First-principles data

WMoS4 (space group R3m), antimony substituting for sulfur (SbS) (site 4 of 4), 1 out of 16 / r2SCAN0 / calculated energy gap between occupied and unoccupied states: 0.000 eV
Mg3ZnO4 (space group P4/mmm), copper substituting for zinc (CuZn), 1 out of 4 / PBEsol0 / calculated energy gap between occupied and unoccupied states: 3.512 eV / total spin magnetic moment of the cell: 1 μ_B / largest local magnetic moment (spin contribution): 0.721 μ_B